Within PBEsol, a (11-20)-oriented Ti2NO surface [R-3m, no. 166] (6.0 Å thick film) is found to have a density of states N(E) averaged over approximately E_F ± 0.2 eV of 0.819 states/eV per atom. Within PBEsol, the neutral Nb_{Ru} defect (next to 1 Nb, 3 Ta and 4 Ti) in ordered TiTa0.5Nb0.5Ru2 [R-3m, no. 166] (32 atoms per supercell, pure elements as reference) is found to have a defect formation energy of -0.1 eV. The (10-10) surface of delafossite CuInO2 [R-3m] (4.8 Å film) was studied in PBEsol, where its WF equals 5.4 eV. Within PBEsol, Na3InCo2O6 [C2/m, no. 12] is found to have a calculated E_g of 0.9 eV. The neutral Br_{i} defect in KInBr2 [P-3m1, no. 164] (36 atoms per supercell, pure elements as reference) was studied in PBE, where its defect formation energy equals 0.4 eV. The neutral Ru_{Ni} defect in RuNi2AgAl4 [R-3m, no. 166] (32-atom supercell) was studied in PBE, where its average outward relaxation of the first-neighbor shell around the defect equals 0.004 Å and its maximum displacement of a host atom from its unrelaxed position equals 0.045 Å. a (100)-oriented MgScSe2I surface [I-4m2, no. 119] (8.5 Å thick film) was studied in rev-vdW-DF2, where its conduction band minimum below the vacuum level equals 4.5 eV. The (101) surface of SrCo2Ge2 [I4/mmm] (3.7 Å film) was studied in PBEsol, where its nearest-neighbor distance averaged over all atoms equals 2.418 Å, its z_max − z_min of the slab's atomic positions equals 3.333 Å and its minimum atomic pair distance r_min equals 2.258 Å.